We ran SCAN on a neutral Si_{Rh} center in Ti₂RhSi₂ [P4/mbm, No. 127] (pure-element reservoirs, 30-atom supercell) (remark: doubtful: it includes the strain energy of another functional's geometry) and found that its formation energy is 3.11 eV.
When Hf₃Zr₆Ti₃Fe₂Se₄ [P31m, No. 157] is calculated with PET-OMat-S (machine-learned potential), the elastic constant C44 is 65.49 GPa, the highest zone-centre vibration of the computed cell is 266.2 cm⁻¹, the energy of mixing from Hf3Zr3FeSe2 and Zr3Ti3FeSe2 in the P31m structure is 21.53 meV/atom, the Poisson's ratio (Hill average) is 0.288, the longitudinal speed of sound in a polycrystal is 4.851 km/s and the transverse speed of sound in a polycrystal is 2.647 km/s.
When a neutral V_{B} center in La₂Ir₅B₄ [Fmmm, No. 69] (periodic cell with 33 atoms) is calculated with HSE, the density of states within about 0.4 eV of the Fermi level is 0.146 states/eV per atom.
We ran r2SCAN+SOC on Ge substituting for P (site 2 of 4) in In2GaP2As [Cm] (1 in 12) (remark: doubtful: it includes the strain energy of another functional's geometry) and found that its substitution energy is 1.67 eV.
We ran vdW-DF3-opt1 on ordered Sr₀.₅Ca₂.₅Mg₂ [P4/mmm, No. 123] and found that its density of states within about 0.2 eV of the Fermi level is 1.045 states/eV per atom.
We ran r2SCAN+D3(BJ) on an ultrathin sheet of WMoSSe₃ [P2₁/m, No. 11] (1 monolayer) (remark: doubtful) and found that its ionization potential is 5.71 eV.
We ran r²SCAN on a (101̄0)-oriented surface of SrNiCu₂Ga₄ [R3̄m, No. 166] (4.7 Å thick film) and found that its work function is 3.76 eV.
When β-Cr₂N [P3̄1m, No. 162] is calculated with r²SCAN, the density of states within about 0.4 eV of the Fermi level is 1.024 states/eV per atom.
We ran PET-OMat-S (machine-learned potential) on YbNiGa [Pnma] and found that its volume is 17.2 Å³/atom.
We ran r2SCANh on Mg2Zn4Se2S3Te [Cm] and found that its computed band gap is 2.16 eV.
We ran OFR2 on a Ge_{Sn} center in Hf₂Sn [I4/mcm, No. 140] (1/8 substitution) and found that its substitution energy is -1.01 eV.
When MnAu₆CdAg [Cm, No. 8] is calculated with DFT-LDA (remark: doubtful: it includes the strain energy of another functional's geometry), the formation energy is -0.04 eV/atom.